Calculated properties

PBEsol gives InAlO3 (R3c) an average volume per atom of 10.2 Å3/atom.
r2SCAN gives Ge incorporated on the Al sublattice (GeAl) in ThAl4C4 (No. 87) (substituted fraction x = 1/12) an average DOS within approximately ±0.4 eV of the Fermi level of 0.071 states/eV per atom.
PBEsol gives a neutral missing O atom (VO) (next to 1 Mg and 3 Zn) in MgZnO2 (No. 46) (32-atom supercell, referenced to the pure elements) a formation enthalpy of 4.33 eV.
PBE+D3 predicts that a (111) thin film of Al (aluminum) (~12 Å thick, outermost Al replaced by Sn) (remark: doubtful: the k-mesh, or the interpolation on it, may be too coarse) has an average DOS within approximately ±0.2 eV of the Fermi level of 0.430 states/eV per atom.
PBEsol gives a neutral missing Sb atom (VSb) in InGa2P2Sb (No. 156) (24-atom supercell, referenced to the pure elements) a formation enthalpy of 0.27 eV.
LDA gives TlGaTe2 (thallium gallium telluride) (No. 140) (remark: doubtful: it includes the strain energy of another functional's geometry) a ΔEf of -0.27 eV per atom.
LDA gives a (110) slab of TiCo (No. 221) (10.4 Å thin film) an electron work function of 3.94 eV.
PBEsol predicts that a (100) slab of Hg5Se4Te (No. 119) (8.8 Å thin film) has a surface energy of 0.18 J/m².
PBE gives neutral Sn on the Ge site (SnGe) (site 6 of 6) in SnSi5Ge6 (No. 156) (supercell of 36 atoms) an avg. 1NN radial relaxation around the defect (+ outward, − inward) of 0.129 Å and a maximum atomic displacement in the host lattice of 0.134 Å.
PBEsol gives a (10-10) slab of ZrN (zirconium mononitride) (No. 194) (11.0 Å thin film) an average DOS within approximately ±0.2 eV of the Fermi level of 0.372 states/eV per atom.
r2SCAN predicts that a (100) slab of LaGeSn (No. 119) (4.3 Å thin film) has an average DOS within approximately ±0.2 eV of the Fermi level of 0.529 states/eV per atom.
PBEsol gives a (11-20) thin film of Sb (antimony) (~11 Å thick, outermost Sb replaced by As) a conduction band minimum below the vacuum level of 4.71 eV.
revPBE gives a (100) slab of NaLiAsPN4 (No. 82) (9.9 Å thin film) a conduction band minimum below the vacuum level of 2.91 eV.
revPBE predicts that neutral Ga on the As site (GaAs) (next to 4 Ga) in InGaAsP (No. 25) (24-atom supercell, referenced to the pure elements) (remark: doubtful: it includes the strain energy of another functional's geometry) has a formation enthalpy of 2.14 eV.
r2SCAN predicts that WMoSTe3 (No. 156) has a calculated largest spacing between adjacent energy levels near the Fermi level of 0.299 eV and a calculated occupied-unoccupied gap of 0.299 eV.
PBE gives HfTeH2 (No. 123) an average DOS within approximately ±0.4 eV of the Fermi level of 0.378 states/eV per atom.
r2SCAN gives Sn3Si (No. 115) an average volume per atom of 31.1 Å3/atom.
MACE-MPA-0 (machine-learned potential) gives Pd2GeSi (No. 11) a B0 of 125 GPa.
PW91 predicts that a (100) slab of ferroelectric orthorhombic zirconium dioxide (10.5 Å thin film) has a conduction band minimum below the vacuum level of 3.69 eV. Measurements on ZrO2 (phase not stated) find an electron affinity of 2.4 eV.
PBE predicts that a (10-10) slab of CdZnS2 (No. 186) (6.9 Å thin film) has a conduction band minimum below the vacuum level of 4.32 eV.
r2SCAN predicts that a (10-10) thin film of ZnO (zinc(II) oxide) (~14 Å thick, outermost Zn replaced by Ni) has a net magnetization of 0.20 μB/atom.
PBEsol gives Y2Hf2O7 (C2/m) a minimum nearest-neighbour distance of 1.940 Å.
PBEsol gives a (11-20) slab of LiNiOS (No. 156) (6.0 Å thin film) an electron work function of 4.98 eV.
vdW-DF-cx gives GeSiO4 (C2221) (remark: doubtful: it includes the strain energy of another functional's geometry) a ΔEf of -2.09 eV per atom.
LDA gives the (110) surface of MoRuSi (F-43m) (6.1 Å film) an average DOS within approximately ±0.2 eV of the Fermi level of 0.955 states/eV per atom.
PBEsol gives a neutral missing Al atom (VAl) in Ga3AlP4 (No. 25) (supercell of 32 atoms) (remark: doubtful: the moment doesn't fit the electron count, so bands are partly filled on this k-mesh) a calculated largest spacing between adjacent energy levels near the Fermi level of 1.187 eV and a calculated occupied-unoccupied gap of 0.000 eV.
PBE gives the (10-10) surface of wurtzite InN (P63mc) (12.4 Å film) a surface energy of 1.20 J/m².
PBE gives a neutral P vacancy (site 2 of 4) in TaNb3P4 (Pmm2) (32-atom cell) a calculated occupied-unoccupied gap of 0.000 eV.
PBEsol predicts that FeCo2NiB2 (Fmm2) has an a of 4.161 Å, a b lattice parameter of 7.056 Å, a lattice constant c of 6.957 Å, a ρ_calc of 8.261 g/cm³, a mean NN distance of 2.103 Å and a minimum nearest-neighbour distance of 2.080 Å.
r2SCAN predicts that a neutral missing N atom (VN) in Y3AlN4 (No. 215) (supercell of 32 atoms) (remark: doubtful) has a total spin moment per cell of 0.334 μ_B and a largest atomic spin magnetic moment of 0.016 μ_B.
r2SCAN+D3(BJ)-ATM predicts that MgCd2Zn3O6 (No. 157) has a B0 of 130 GPa.
PBE gives a (100) slab of PtCdPb (No. 129) (9.5 Å thin film) a calculated band-gap energy of 0.00 eV.